First-principles data

- KBa3GeSe3 (space group I-43m, cubic), no spin: r2SCAN volumetric mass density 4.35 g/cm³, cohesive energy 4.08 eV atom⁻¹
- CrNb10VAsTe15 (space group Pm): r2SCAN volumetric mass density 6.90 g/cm³, signed distance to the hull of all other phases (positive above) 32 meV atom⁻¹, cohesive energy 4.45 eV atom⁻¹, density of states at the Fermi level 0.44 per eV per atom